Ag1 Ge4 La2 Zn3 [P-4m2, no. 115]; r²SCAN; per-atom electron population of the occupied La(5d) states: 2.2; DOS-weighted average of E − E_F over occupied La 5d states: -3.13 eV; per-atom electron population of the occupied La(4f) states: 0.2; DOS-weighted average of E − E_F over occupied La 4f states: -1.76 eV; per-atom electron population of the occupied Ag(4d) states: 9.7; DOS-weighted average of E − E_F over occupied Ag 4d states: -5.58 eV